Calculated properties

Compound; Symmetry; System; experimental value; Theory; Computed bandgap [eV]
MgCdZnTe₃; P3m1, No. 156; -; -; GGA-PBE; 1.0
rock-salt sodium chloride; Fm3̄m, No. 225; -; band gap = 9.1 eV; r²SCAN; 5.9
Sc3YIn2Ga3N9; P31m; -; -; HSEsol; 3.0
sodium lanthanum titanate; P4/mmm, No. 123; constrained to the NaLaZr₂O₆ lattice; -; WC; 1.5